| compound | symmetry | system | functional | near-Fermi-level density of states (DOS, window half-width ≈ 0.4 eV) [states/eV per atom] |
|---|---|---|---|---|
| cubic InPdTi6 | Pm-3, #200 | Au replacing Pd, 1 out of 4 | LDA | 1.280 |